SrCdZn₂Sn (space group #44) was studied in N12, where its formation energy equals -0.21 eV/atom.
Ba2La2AsP (space group Imma) was studied in PET-OMAD-S (machine-learned potential), where its formation energy equals -0.90 eV/atom.
Within r2SCAN, gallium orthoniobate (space group #63) (at the lattice parameters of LuNbO₄) (remark: without LO-TO splitting) is found to have a highest zone-center phonon of 886 cm-1.
Within HSE06, PdNi₂InSb (space group #156) (external pressure of 10 GPa) (remark: without LO-TO splitting) is found to have a highest zone-center phonon of 304 cm-1.
Within rVV10, DyHBr₂ (space group #194) is found to have a formation energy of -1.66 eV/atom.
Within r2SCAN, MgNiCuZn (space group F-43m) (at 5 GPa) is found to have a lattice constant a of 5.842 Å, a density of 7.060 g/cm³, a mean distance to the nearest neighbour of 2.530 Å, a shortest distance from Zn to its first shell of neighbours of 2.530 Å, a longest distance from Zn to its first shell of neighbours of 2.530 Å and a change in volume of -3.888 %.
Within r²SCAN+SOC, AgCuSb₂ (space group #38) is found to have a volume of 23.6 Å³/atom.
Au₅Pt₃ (space group #123) was studied in vdW-DF3-opt2, where its calculated band gap equals 0.00 eV.
Within PET-OMAD-S (machine-learned potential), Al₂AsSb (space group #115) ((001)-plane biaxial strain: -1.2%) is found to have a volume of 25.6 Å³/atom.
Within r2SCAN, Ag₃VS₃Se (space group #160) (remark: without LO-TO splitting) is found to have a highest zone-center phonon of 398 cm-1.
Within PBEsol, Mo3S3SeTe2 (space group Cm) is found to have a hole mass (harmonic mean over directions) of 0.969 m_e.
Experimentally, unstrained YCuO2 (phase not stated) has an optical gap of 3.5 eV. Within optB88-vdW, delafossite YCuO₂ (space group #166) (uniaxial strain ∥ [112̄0]: +2%) is found to have a calculated band gap of 2.74 eV.
AuIrO2 (space group P63/mmc) was studied in PBEsol, where its electron effective mass equals 0.62 m_e.
Within PET-OMat-S (machine-learned potential), BaPdCuAl (space group #160) is found to have a bulk modulus of 51 GPa.
Within PBEsol on HSE06 bands with spin–orbit coupling, ZrSiC₂ (space group #156) ((0001)-plane biaxial strain: +1.2%) (remark: doubtful) is found to have a hole mobility at 300 K (normal to the strained plane) of 77.87 cm²/(V s).
Within PBEsol, CsAgH₃ (space group #139) is found to have a bulk modulus of 14 GPa.